Calculated properties

H2O adsorption on the bare alpha-quartz SiO2(0001) slab capped by siloxane bridges, coverage 0.70 per nm², intact
functional: RPA+rSE@PBEsol//r²SCAN+rVV10
remark: not checked against measurements
adsorption energy, defined as E(adsorbate/surface) − E(surface) − E(free adsorbate): -0.18 eV